DFT results

compound, space group, system, functional, result
β-O4SiSr2, -, "silicon-site copper, 1 in 4", HSE06, theoretical maximum bandgap in the neighbourhood of the Fermi energy 3.421 eV; theoretical electronic gap between occupied and empty levels 2.108 eV; total magnetic moment per cell 3 μB; highest spin moment of any atom 1.074 μB
CaCd2Cs2O4, "C2/m, no. 12", -, PBEsol, theoretical maximum bandgap in the neighbourhood of the Fermi energy 1.483 eV; theoretical electronic gap between occupied and empty levels 1.483 eV